| Compound | System | Method | Remark | Result |
|---|---|---|---|---|
| aqueous cleavage of the Si-O bond of Si(OH)3-OC2H5 (a cluster model of deposited SiO2) by water | 3 additional explicit water molecules, pure water, associative mechanism | ωB97M-V/SMD//B3LYP-D4 | this method missed its lab check; in ωB97M-V/SMD it lies below a neighboring minimum, so is no barrier from that side | Gibbs energy of the second transition state relative to the separated reactants (2 H transfers, 25 °C) 90.1 kJ/mol; Gibbs energy of the third transition state relative to the separated reactants (2 H transfers, 25 °C) 90.6 kJ/mol; Gibbs energy of the fourth transition state relative to the separated reactants (Si-O breaks, 25 °C) 52.9 kJ/mol |
| amorphous In-Ga-Zn oxide (In:Ga:Zn = 3:2:1) | O atom (bonded to 1 In and 2 Ga; 2.40 Å from the defect) at an O vacancy holding one H (charge -1; as H on metal; the missing O was bonded to 1 In, 2 Ga and 1 Zn; nearest metals Ga at 1.8 Å, Ga at 2.2 Å, In at 2.5 Å, Ga at 3.0 Å and Zn at 3.2 Å) | r²SCAN | not checked against measurements; a learned potential made the glass; it may ionize in a larger cell; metals trap two of the electrons, and in HSE06 such forms are almost never as stable as charge +1; includes a lasting rearrangement of the glass; without the cell's charged background, about 0.2 eV higher per unit of positive charge; with the core hole its sign may differ | initial-state O 1s binding-energy shift (relative to its element's mean in the defect-free film) 0.40 eV; initial-state O 1s binding-energy shift (relative to the same atom without the defect) 0.10 eV |
| Ga-Zn-O in the amorphous phase (Ga:Zn at. ratio 5:1) | Ga atom (bonded to 4 O; 3.67 Å from the defect) at an O vacancy (charge 0; the missing O was bonded to 3 Ga; nearest metals Ga at 1.5 Å, Ga at 1.7 Å, Ga at 2.4 Å, Ga at 3.1 Å and Ga at 3.4 Å) | HSE06 on r2SCAN geometries | such values missed their lab check; a learned potential made the glass | quadrupole coupling C_Q of ⁷¹Ga 7.9 MHz |
| thermal ALD of Mo5Si3 on Si-terminated Mo5Si3(110) using MoCl4 and then Si2H6 | doses: 10 Pa for 2 s then 100 Pa for 10 s, with 5 s purges | a mean-field microkinetic model on r2SCAN+rVV10//rev-vdW-DF2 (worse than guessing on published processes) | this model missed its lab check; some by-products' volatility is assumed; no growth of Mo5Si3; that may be false, as this functional puts deposition too far uphill | net Mo growth per cycle (100 °C) 0.00 atoms/nm²; net Si growth per cycle (100 °C) 0.00 atoms/nm²; net Mo growth per cycle (200 °C) 0.00 atoms/nm²; net Si growth per cycle (200 °C) 0.00 atoms/nm²; net Mo growth per cycle (300 °C) 0.0082 atoms/nm²; net Si growth per cycle (300 °C) 0.016 atoms/nm² |